With GGA-PBEsol, we obtain for neutral antisite Cu on the Mn sublattice (CuMn) in MnCu3Te4 [P-43m] (32-atom cell) (remark: doubtful) a net spin moment of the cell of 7.296 μB. Calculations on a neutral vacant Na site (VNa) in Na6OTe2 [P-3m1] (27-atom cell) with AM05 (remark: doubtful: the moment doesn't fit the electron count, so bands are partly filled on this k-mesh) yield a net spin moment of the cell of 0.783 μB and a largest spin moment on one atom of 0.142 μB.